{"formula": "SiOCH, modeled as methylated amorphous SiO2 with 2.8 Si-CH3 and 1.4 OH per nm²", "case": "inhibitor layer of HCOOH (bound by HCOOH + OH* → CHO2* + H2O), 1.45 nm² cell", "xc": "r²SCAN+rVV10", "remark": "this method missed its lab check on layers' densities and losses; one patch of a glass that a learned potential made; the slab may have a lower form", "reaction energy per additional molecule on increasing the coverage from 0 to 0.7 nm⁻² [eV]": 0.07}
{"formula": "clean W(110)", "case": "MoOCl4 adsorbed on a full inhibitor layer of butanal (bound by butanal → C4H7O* + ½ H2; 4.0 per nm²), less one molecule per cell,, 1.48 nm² cell", "xc": "optB88-vdW//r²SCAN+rVV10", "remark": "not checked against measurements", "adsorption energy of the intact molecule, negative when bound [eV]": -3.56}
{"formula": "bare amorphous HfO2", "case": "etch step NF3(g) → 2 F (each on 1 Hf) + NF (on 1 O) (NF3 breaking its N-F bond), 1.19 nm² cell", "xc": "transition-state theory on rev-vdW-DF2//r²SCAN+rVV10", "remark": "not checked against measurements; one patch of a glass that a learned potential made", "log10(rate/s⁻¹) per free site, from the gas at 1 Torr and 600 °C": 3.9}
{"formula": "gas-phase dissociative ionization e⁻ + PMe2(NHtBu) → PMe2⁺ + NHtBu + 2 e⁻", "xc": "r²SCAN-D4//ωB97X-D3(BJ)", "remark": "not checked against measurements", "thermodynamic threshold (T = 0 K) [eV]": 10.96}
{"formula": "reaction Si(SiH3)2(OH)-SiH3 + HF (Si-Si cleavage, aqueous, Si cluster model)", "case": "3 further explicit waters, etchant at 1 mol/L, associative path", "xc": "LC-ωPBE-D3(BJ)/SMD//B3LYP-D4", "remark": "this method missed its lab check", "free energy of the pre-reaction complex with respect to the isolated reactants at 25 °C [kJ mol⁻¹]": 17.7, "G_rel of the 1st TS (Si–F formation with 2-fold H transfer, 25 °C, separated reactants as reference) [kJ mol⁻¹]": 68.0, "G_rel of the intermediate (adduct, 25 °C, separated reactants as reference) [kJ mol⁻¹]": 68.4, "second transition-state free energy at 25 °C for silicon–silicon bond cleavage with 2 hydrogen transfers, referenced to infinitely separated reactants [kJ mol⁻¹]": 110.1, "ΔGPC relative to isolated reactants (T = 25 °C) [kJ mol⁻¹]": -69.8}
{"formula": "reaction AlH2(Cp)* → AlH(Cp)* + H* on Al/Co-terminated CoAl(110)", "xc": "rev-vdW-DF2", "dTS(Al-H), breaking bond [Å]": 2.48, "transition-state imaginary-mode wavenumber with immobile slab atoms, sign dropped [1/cm]": 351, "transition-state net Bader charge of the adsorbate [e]": -0.68, "zero-point energy contribution to the forward activation barrier [eV]": -0.04}
{"formula": "Th at the coincidence-site interface joining Ir(111) to TiN(001)", "case": "one solute atom per 1.02 nm², matched at 16:11 surface cells, rotated by 4.3°, TiN strained by 3.6% and 0.3%", "xc": "DFT (r2SCAN)", "remark": "not checked against measurements; an idealized interface, with no sites tried inside the TiN", "ΔE_seg (free surface) for a solute moving from a bulk Ir substitutional site onto the TiN fracture surface, negative if bound [eV]": 1.28}
{"formula": "RuH2(PF3)2(g) dissociating to RuH2(PF3)(g) and PF3(g)", "xc": "B2GP-PLYP-D3(BJ)//ωB97X-D3(BJ)", "remark": "not checked against measurements", "dissociation energy at 0 K [eV]": 1.77}
{"formula": "reaction Ru(EtCp)2(g) + 1/2 [Al(N(CH3)2)3]2(g) → RuAl(s) + 47/20 cyclo[C(CHCH3)CHCHCHCH](g) + 11/20 CH3NCH2(g) + 49/20 HCN(g) + 6 H2(g)", "xc": "ωB97M(2) with measured sublimation enthalpies and rev-vdW-DF2's formation energy of the solid", "remark": "the same calculation in ωB97M-V missed its lab check", "enthalpy of reaction at 298 K [eV]": 9.32}
{"formula": "monoclinic (P21/c) ZrO2 with Ge on 3.12% of the cation sites and uncompensated vacancies on 1.56% of the O sites", "case": "stress-free, one quasi-random Zr31GeO63 cell", "xc": "r²SCAN+rVV10", "effective number of nearest neighbors of Ge": 3.0, "average bond length lav of Ge [Å]": 1.961, "effective number of nearest neighbors of Zr": 6.6, "average bond length lav of Zr [Å]": 2.139, "effective number of nearest neighbors of O": 3.4, "average bond length lav of O [Å]": 2.136}
{"formula": "Cu2O(100) with 5.6 bridging OH/nm² (model of native copper oxide)", "case": "H2 adsorbed, 1.43 nm² cell", "xc": "transition-state theory on optB88-vdW//r²SCAN+rVV10", "remark": "not checked against measurements", "Arrhenius activation energy Ea,des for desorption of the intact molecule, T = 250 °C [eV]": 0.00, "log10 of the rate coefficient for molecular desorption in s⁻¹ at 150 °C": 12.2, "log10 of the rate coefficient for molecular desorption in s⁻¹ at 250 °C": 12.2, "log10 of the rate coefficient for molecular desorption in s⁻¹ at 350 °C": 12.2, "log10 of the rate coefficient for molecular desorption in s⁻¹ at 450 °C": 12.2}
{"formula": "a-In–Ga–Zn–O with cation ratio In:Ga:Zn = 2:1:3", "case": "In atom (with a share of the trapped electrons; neighbours O at 2.13, 2.14 and 2.25 Å; nearest metal In at 2.82 Å; 4.56 Å from the defect) at interstitial H (charge -1; as a hydroxyl; nearest metals Zn at 2.4 Å, Ga at 2.5 Å, In at 2.7 Å, In at 2.7 Å and In at 2.7 Å)", "xc": "HSE06 ΔSCF on r²SCAN geometries", "remark": "not checked against measurements; a learned potential made the glass; metals trap two of the electrons, and in HSE06 such forms are almost never as stable as charge +1; includes a lasting rearrangement of the glass; without the cell's charged background, about 0.2 eV higher per unit of positive charge", "In 3d BE shift vs. mean In BE of the defect-free film [eV]": 0.18}
{"formula": "adlayer of acac on Al-terminated θ-CuAl2(001)", "case": "1.46 nm² cell, acac: acetylacetonate", "xc": "rev-vdW-DF2", "remark": "not checked against measurements; the surface itself rearranges; a forced packing, past saturation", "average formation energy ΔE_form per adsorbed species at 4.8 adsorbates/nm², with gaseous CH4, H2O and H2 as references [eV]": 3.97, "average formation energy ΔE_form per adsorbed species at 5.5 adsorbates/nm², with gaseous CH4, H2O and H2 as references [eV]": 4.80}
{"formula": "amorphous Ga-Zn mixed oxide with a molar Ga-to-Zn ratio of 1:1", "case": "Zn atom (bonded to 4 O; 3.78 Å from the defect) at interstitial H (charge -1; as H on metal; nearest metals Zn at 1.7 Å, Zn at 1.8 Å, Ga at 2.5 Å, Zn at 3.1 Å and Ga at 3.3 Å)", "xc": "DFT (r2SCAN)", "remark": "such values missed their lab check; a learned potential made the glass; usually not the lowest form at this charge", "QCC C_Q for Zn-67 [MHz]": 13.3, "asymmetry parameter η of the electric field gradient tensor": 0.46}
{"formula": "Ru(0001)-p(2×2)-O (θ = 1/4, hcp sites)", "case": "surface O atom (bonded to 3 Ru, and to Zr of the adsorbate; 0.1 Å above the adsorbate-free surface's top heavy atom) beside intact adsorbed ZrCp(NMe2)3, coverage 0.99 per nm²", "xc": "r²SCAN on r²SCAN+rVV10 geometries", "Q_Bader of O (ground state) [e]": -1.05, "net Bader charge of the core-ionized oxygen atom, core-hole charge included [e]": -0.75}
{"formula": "L12 ZrPt3", "sg": "#221", "case": "r2SCAN structure", "xc": "PBEsol + Boltzmann transport with a constant relaxation time", "remark": "the same calculation in r2SCAN missed its lab check on Hall coefficients for a constant mean free path; the mean Hall coefficient's sign depends on the scattering that is assumed", "ordinary Hall coefficient for ωcτ ≪ 1 at 295 K (RH < 0 for electrons) [×10⁻¹⁰ m³/C]": 24.4}
{"formula": "gaseous CH2=CMeCOOMe", "case": "name: methyl methacrylate", "xc": "binary-encounter-Bethe (BEB) theory on Hartree-Fock orbitals with an ωB97M-V threshold", "remark": "not checked against measurements", "Maxwell-averaged electron ionisation rate coefficient ⟨σv⟩ at Te = 2 eV [m³/s]": 1.9e-16, "Maxwell-averaged electron ionisation rate coefficient ⟨σv⟩ at Te = 3 eV [m³/s]": 1.7e-15, "Maxwell-averaged electron ionisation rate coefficient ⟨σv⟩ at Te = 5 eV [m³/s]": 1.3e-14, "Maxwell-averaged electron ionisation rate coefficient ⟨σv⟩ at Te = 10 eV [m³/s]": 7.9e-14}
{"formula": "gaseous In(NEtMe)2", "case": "name: bis(ethylmethylamido)indium", "xc": "ωB97M-V//ωB97X-D3(BJ)", "N 2p component of the MO hosting the attached electron after geometry relaxation of the anion [%]": 36, "In 5s component of the MO hosting the attached electron after geometry relaxation of the anion [%]": 29, "In 5p component of the MO hosting the attached electron after geometry relaxation of the anion [%]": 18, "H 1s component of the MO hosting the attached electron after geometry relaxation of the anion [%]": 7, "RMS radius of the excess-electron orbital in the relaxed anion [Å]": 2.4}
{"formula": "gas-phase dissociative ionization e⁻ + BCl2(SMe) → BCl2 + SMe⁺ + 2 e⁻", "xc": "r²SCAN-D4//ωB97X-D3(BJ)", "remark": "not checked against measurements", "thermodynamic threshold (T = 0 K) [eV]": 13.30}
{"formula": "GaOCl⁻(g) → GaCl⁻(g) + O(g)", "xc": "ωB97M-V//ωB97X-D3(BJ)", "remark": "not checked against measurements", "dissociation energy at 0 K [eV]": 4.54}
{"formula": "chlorine interstitial (Cl_i) in low-density amorphous InGaZnO4, density 5.24 g/cc", "case": "mean over sites, Fermi level at the conduction band minimum, against ½Cl2", "xc": "DFT (r2SCAN)", "remark": "a learned potential made the glass; not checked against measurements", "defect formation energy E^f[X^q] for q = -1 [eV]": -1.46}
{"formula": "polar orthorhombic (Pca21) ZrO2 with Ca on 3.12% of the cation sites and compensating vacancies on 1.56% of the O sites", "case": "stress-free, one quasi-random Zr31CaO63 cell", "xc": "hybrid DFT (HSE06)", "remark": "not checked against measurements", "unit-cell edge length a [Å]": 5.270, "lattice parameter b [Å]": 5.062, "cell parameter c [Å]": 5.102}
{"formula": "beta-Ga2O3", "sg": "C2/m", "case": "F on O's site next to interstitial H, in its lowest form at each charge", "xc": "DFT (r2SCAN)", "remark": "not checked against measurements", "lowest eigenvalue of the elastic dipole tensor in charge state 0 (positive for lattice expansion) [eV]": 3.3, "median of the three elastic dipole tensor eigenvalues for the defect with charge 0 (positive when the crystal tends to expand) [eV]": 8.2, "largest principal value of the elastic dipole tensor in charge state 0 (positive for lattice expansion) [eV]": 12.4}
{"formula": "clean Cu(111)", "case": "C atom (in C6H18N3Ti; bonded to 3 H and N; one of 6 alike) of the adsorbed product of the step Ti(NMe2)4 → Ti(NMe2)3* + NMe2*, coverage 1.14 per nm²", "xc": "r²SCAN on r²SCAN+rVV10 geometries", "remark": "the product may have lower forms", "Q_Bader of C (ground state) [e]": 0.34, "net Bader charge of the core-ionized carbon atom, core-hole charge included [e]": -0.77, "number of electrons gained by the adsorbate on core-hole formation from Bader analysis, which overestimates the charge transfer": 0.59, "initial-state ΔBE(C 1s) range across like atoms (max − min) [eV]": 0.10}